Computed values

Calculations on La3Y2LuSb3Bi3 [Cm] with TM (remark: doubtful: it includes the strain energy of another functional's geometry) yield an energy of mixing from LaYSbBi and LaLuSbBi in the R3m structure of 0.933 meV/atom.